{"formula": "missing Pd atom in amorphous Pd80Si20", "case": "averaged over the different sites", "xc": "RPBE on r2SCAN geometries", "remark": "not checked against measurements; a learned potential made the glass; sites were chosen for an easy hop of the host's atom", "Em (adjacent Pd atom into the vacancy) [eV]": 0.31}